Task: estimate the r2SCAN meta-GGA result for rhombohedral Mn3WSi4 (space group R3).
Answer: incompressibility 162 GPa

Q: What does r2SCAN meta-GGA give for monoclinic Al7Ti3 (space group C2/m)?
A: The heat of formation is -0.45 eV/atom.

Q: What does r2SCAN+rVV10 give for orthorhombic Ba31Se32 (space group Amm2)?
A: The V/N is 36.5 Å³ per atom.

Q: What does r2SCAN+rVV10 give for BeAl2GeAs4 (space group I-4)?
A: The D_calc is 4.27 g/cm3, the E_compound − E_competing phases is 17 meV/atom and the atomization energy per atom is 3.87 eV/atom.

Task: estimate the r2SCAN meta-GGA result for He_{i} in rhombohedral Al3OsLu2 (space group R-3m).
Answer: change in total magnetization of the cell upon insertion of one He atom 0.00 Bohr magnetons

Task: estimate the r2SCAN+rVV10 result for orthorhombic WVNaRb4O4F8 (space group Pmm2).
Answer: incompressibility 35 GPa

Task: estimate the r2SCAN meta-GGA result for CaPb3Ru4O14 (space group R-3m).
Answer: D_calc 7.90 g/cm3, E_compound − E_competing phases 7 meV/atom, atomization energy per atom 4.83 eV/atom and density of states at the Fermi level 0.38 per eV per atom

Task: estimate the r2SCAN meta-GGA result for rhombohedral Ti2LuB6 (space group R-3m).
Answer: heat of formation -0.95 eV/atom

Q: What does PBE0 give for monoclinic Ga3F8 (space group C2/c)?
A: The V/N is 12.6 Å³ per atom.

Task: estimate the DFT (PBEsol) result for the (100) surface of anatase-type ZrO2 (space group I41/amd).
Answer: surface energy 0.99 J/m^2
When ZrO2 (amorphous) is measured, the mean surface energy is 0.5 J/m² (surface in air, drop solution calorimetry).

Q: What does the study of a defect (r2SCAN+rVV10, against HSE06's band edges) give for H_{i} in tetragonal Mg2Li2SbAs (space group I-42d)?
A: The ΔHf of the defect at EF = E_VBM + Eg/2 in its most favorable growth limit is 1.94 eV.

Q: What does r2SCAN meta-GGA give for Mn6Fe2NbN9 (space group C2/m)?
A: The D_calc is 6.49 g/cm3, the E_compound − E_competing phases is 75 meV/atom, the atomization energy per atom is 4.85 eV/atom and the density of states at the Fermi level is 0.36 per eV per atom.

Q: What does band alignment (HSE06, as a correction to r2SCAN+rVV10) give for the (010) surface of monoclinic GeSi17C18 (space group Pm) (against: Si)?
A: The electron barrier height Φe from silicon calculated with the HSE06 hybrid functional is 1.13 eV, the hole barrier Φh from Si at the HSE06 level is 0.77 eV and the min(CBO, VBO) vs. Si (HSE06) is 0.77 eV.

Task: estimate the G0W0 with spin-orbit coupling result for monoclinic As2Se3 (space group C2/m).
Answer: theoretical VBM–CBM gap 1.05 eV
When As2Se3 (amorphous) is measured, the optical gap is 1.8 eV (bulk glass).

Q: What does r2SCAN meta-GGA give for orthorhombic perovskite NbSrO3?
A: The Wulff shape elongation is 1, the particle flatness (Wulff model) is 1.04, the area fraction of the dominant facet family in the Wulff shape is 16 %, the area-averaged γ of the equilibrium crystal shape (ECS) is 1.42 J/m^2, the E_form (5 nm NP) is -2.951 eV/atom and the sphericity of the equilibrium crystal shape is 0.96.

Task: estimate the r2SCAN meta-GGA result for trigonal SrBaNa2K2O4 (space group P-3m1).
Answer: V/N 18.6 Å³ per atom